DFT results

Compound & Case & Method & Remark & Result \\
\hline
OH-terminated amorphous HfO2 (6.7 OH nm⁻²) & reaction [C5H9O2]* + Hf(NMe2)4 → NMe2* + [C5H9O2]Hf(NMe2)3* (Hf(NMe2)4 = tetrakis(dimethylamido)hafnium) at a full inhibitor layer of pivalic acid (bound by tBuCOOH + OH* → C5H9O2* + H2O; 3.3 per nm²), in-plane cell area 1.19 nm², pressure of the gas 10 Pa & transition-state theory on ωB97M-V//r2SCAN+rVV10 & not checked against measurements; a chelated product may be lower; a higher saddle may lie on the way; a product has no bond to the surface, and might desorb; an unconfirmed saddle; one patch of a glass that a learned potential made; with estimated vibrations & log10 of the reverse rate constant in s⁻¹ (250 °C) 5.9 \\
clean W(110) & reaction Hf(NMe2)4 → C8H23HfN4* + H* (by C-H scission; Hf(NMe2)4 = tetrakis(dimethylamido)hafnium) at a full inhibitor layer of ethanol (bound by EtOH → C2H5O* + ½ H2; 6.7 per nm²), in-plane cell area 1.48 nm², pressure of the gas 10 Pa & transition-state theory on optB88-vdW//r2SCAN+rVV10 & not checked against measurements; a product has no bond to the surface, and might desorb; an unconfirmed saddle; its electronic state is in doubt; the inhibitors move aside, over an unknown barrier; with estimated vibrations & log10 of the reverse rate constant in s⁻¹ (250 °C) 1.3 \\
clean Ru(0001) & reaction Ti(NMe2)4 → C8H23N4Ti* + H* (by C-H scission; Ti(NMe2)4 = tetrakis(dimethylamido)titanium) at a full inhibitor layer of (dimethylamino)trimethylsilane (bound by SiMe3(NMe2) → SiC5H14N* + ½ H2; 1.9 per nm²), less one molecule per cell,, in-plane cell area 1.57 nm², pressure of the gas 10 Pa & transition-state theory on r2SCAN+rVV10 & not checked against measurements; an unconfirmed saddle; the inhibitors move aside, over an unknown barrier; with estimated vibrations & log10 of the reverse rate constant in s⁻¹ (250 °C) 3.1; log10 of the reaction probability per collision (250 °C) 0.0 \\
OH-terminated amorphous Al2O3 (7.2 OH nm⁻²) & reaction O-H* + Mo(NtBu)2(NMe2)2 → O-Mo(NtBu)2(NMe2)* + HNMe2 (Mo(NtBu)2(NMe2)2 = bis(tert-butylimido)bis(dimethylamido)molybdenum) at a full inhibitor layer of acetylacetone (enol) (bound by Hacac + OH* → C5H7O2* + H2O; 3.6 per nm²), less one molecule per cell,, in-plane cell area 1.11 nm², pressure of the gas 10 Pa & transition-state theory on ωB97M-V//r2SCAN+rVV10 & not checked against measurements; a lower path may exist; one patch of a glass that a learned potential made; the slab has a lower form; with estimated vibrations & log10 of the reverse rate constant in s⁻¹ (250 °C) 8.3; log10 of the reaction probability per collision (250 °C) -19.5 \\
clean TiN (100) facet & reaction Mo(NMe2)4 → C8H23MoN4* + H* (by C-H scission, on the surface's metal atoms; Mo(NMe2)4 = tetrakis(dimethylamido)molybdenum) at a full inhibitor layer of aniline (bound by aniline → C6H6N* + ½ H2; 4.5 per nm²), less one molecule per cell,, in-plane cell area 1.78 nm², pressure of the gas 10 Pa & transition-state theory on r2SCAN+rVV10 & not checked against measurements; from a constrained structure, not a true saddle; other bonds change too; with estimated vibrations & log10 of the reverse rate constant in s⁻¹ (250 °C) 7.2 \\